First-principles data

Calculations on Na2BiCrSe4 (P2/m) with r²SCAN yield an avg. Bader charge (Na) of 0.86 e, an avg. Bader charge (Bi) of 1.18 e, an avg. Bader charge (Cr) of 1.31 e and an avg. Bader charge (Se) of -1.05 e.
With r²SCAN, we obtain for LiMgBeH5 (C2/c) an avg. Bader charge (Li) of 0.91 e, an avg. Bader charge (Mg) of 1.68 e, an avg. Bader charge (Be) of 1.64 e and an avg. Bader charge (H) of -0.84 e.
Calculations on VNi6Al (P4/mmm) with r²SCAN yield an avg. Bader charge (V) of 1.17 e, an avg. Bader charge (Ni) of -0.53 e and an avg. Bader charge (Al) of 2.01 e.
Calculations on rhombohedral Na2Pd3In (R-3m) with r²SCAN yield an avg. Bader charge (Na) of 0.80 e, an avg. Bader charge (Pd) of -0.64 e and an avg. Bader charge (In) of 0.33 e.
Calculations on hexagonal Sr3AuAl3Ge2 (P-62m) with r²SCAN yield an avg. Bader charge (Sr) of 1.31 e, an avg. Bader charge (Au) of -2.38 e, an avg. Bader charge (Al) of 0.65 e and an avg. Bader charge (Ge) of -1.75 e.
Calculations on Tl2AgMgBr5 (Cmc21) with r2SCAN+rVV10 yield an avg. Bader charge (Tl) of 0.69 e, an avg. Bader charge (Ag) of 0.47 e, an avg. Bader charge (Mg) of 1.72 e and an avg. Bader charge (Br) of -0.71 e.
With r2SCAN+rVV10, we obtain for monoclinic Rb3BAsP (Cc) an avg. Bader charge (Rb) of 0.77 e, an avg. Bader charge (B) of -0.74 e, an avg. Bader charge (As) of -1.03 e and an avg. Bader charge (P) of -0.54 e.
Calculations on monoclinic AgAuF5 (C2/c) with r2SCAN+rVV10 yield an avg. Bader charge (Ag) of 1.30 e, an avg. Bader charge (Au) of 1.56 e and an avg. Bader charge (F) of -0.57 e.